r²SCAN+rVV10 gives tetragonal Na4In3AlTe8 in P-4, no. 81 a heat of formation of -0.73 eV per atom.

DFT-r2SCAN predicts that orthorhombic La2PdO4 in Cmce, no. 64 (spin polarisation off) has a heat of formation of -2.84 eV per atom.

r²SCAN+rVV10 gives stannite Cu2HgSiTe4 in I-42m, no. 121 a heat of formation of -0.13 eV per atom.

r²SCAN+U predicts that rhombohedral Bi2CdMnO6 in R3, no. 146 has a heat of formation of -1.49 eV per atom.

DFT-r2SCAN predicts that tetragonal Ti5Sn2H8 in P4/mmm, no. 123 has a heat of formation of -0.47 eV per atom.

In the lab, SiP (Cmc21) shows a formation enthalpy of -15 kcal/mol, or -0.325 eV/atom. DFT-HSE06 gives monoclinic silicon phosphide (SiP) in C2/m, no. 12 a heat of formation of -0.14 eV per atom.

DFT-r2SCAN gives Y2BiGaO5 in P-6m2 a heat of formation of -2.80 eV per atom.

r²SCANh gives MgNiO2 in R-3m a heat of formation of -2.24 eV per atom.

DFT-r2SCAN gives trigonal CdZnO2 in P3m1, no. 156 a heat of formation of -1.35 eV per atom.

DFT-r2SCAN gives K2C6F in P-3m1 a heat of formation of -0.66 eV per atom.

r²SCAN+rVV10 predicts that Co2AlGe2 in P2/m has a heat of formation of -0.21 eV per atom.

HSE06+D3 gives orthorhombic sulfur dioxide (SO2) in Aea2, no. 41 a heat of formation of -1.00 eV per atom.

r²SCAN+rVV10 predicts that monoclinic MgAl3SiN5 in P21, no. 4 has a heat of formation of -1.57 eV per atom.

DFT-r2SCAN predicts that Pd5Au7 in Cmmm has a heat of formation of -0.10 eV per atom.

r²SCAN+rVV10 predicts that trigonal lead diselenide (PbSe2) in P-3m1, no. 164 has a heat of formation of -0.16 eV per atom.

r²SCAN+rVV10 gives TlHg2Cl5 in P21/m a heat of formation of -0.94 eV per atom.

r²SCAN+rVV10 predicts that tetragonal Ag2MgGeTe4 in I-42m, no. 121 has a heat of formation of -0.28 eV per atom.

r²SCAN+D4 predicts that Hf2TeO6 in P21/c has a heat of formation of -2.90 eV per atom.

DFT-r2SCAN predicts that orthorhombic Fe2Ni in Immm, no. 71 has a heat of formation of -0.04 eV per atom.

DFT-r2SCAN predicts that trigonal V4Be2C5 in P-3m1, no. 164 (spin polarisation off) has a heat of formation of -0.45 eV per atom.

DFT-HSE06 predicts that cubic SiB2S3 in Im-3, no. 204 has a heat of formation of -0.54 eV per atom.

r²SCAN+U predicts that Cu3AuO2 in I4132 has a heat of formation of -0.44 eV per atom.

r²SCAN+rVV10 predicts that tetragonal Sr2NiTiO5 in P4/mmm, no. 123 has a heat of formation of -2.90 eV per atom.

DFT-r2SCAN gives tetragonal Hf2Al5Si in P-4m2, no. 115 a heat of formation of -0.43 eV per atom.